Within DFT-r2SCAN, ZnNiTa in No. 189 is found to have a colour parameter L* of 79, a CIELAB red-green coordinate a* of 1, a yellowness (b*) of 0.00 and a chroma (C*$_{ab}$) of 1.
Within DFT-r2SCAN, Mg4In4Ga in I4/mmm is found to have a colour parameter L* of 95, a CIELAB red-green coordinate a* of 1, a yellowness (b*) of -1 and a chroma (C*$_{ab}$) of 1.
Ba2SrAl2Si2 in Immm was studied in DFT-r2SCAN, where its colour parameter L* equals 70, its CIELAB red-green coordinate a* equals 3, its yellowness (b*) equals -3 and its chroma (C*$_{ab}$) equals 4.
Ta$_3$Zr in No. 65 was studied in DFT-r2SCAN, where its colour parameter L* equals 73, its CIELAB red-green coordinate a* equals 16, its yellowness (b*) equals 5 and its chroma (C*$_{ab}$) equals 17.
Al$_2$Cu$_2$Sc in No. 139 was studied in DFT-r2SCAN, where its colour parameter L* equals 70, its CIELAB red-green coordinate a* equals 8, its yellowness (b*) equals 2 and its chroma (C*$_{ab}$) equals 8.
PbAu$_2$P$_2$ in No. 63 was studied in DFT-r2SCAN, where its colour parameter L* equals 74, its CIELAB red-green coordinate a* equals -2, its yellowness (b*) equals 4 and its chroma (C*$_{ab}$) equals 5.
GaNiPr in No. 62 was studied in DFT-r2SCAN, where its colour parameter L* equals 78, its CIELAB red-green coordinate a* equals -2, its yellowness (b*) equals 3 and its chroma (C*$_{ab}$) equals 4.
rocksalt lutetium monotelluride in No. 225 was studied in r2SCAN+rVV10, where its colour parameter L* equals 70, its CIELAB red-green coordinate a* equals -2, its yellowness (b*) equals 39 and its chroma (C*$_{ab}$) equals 39.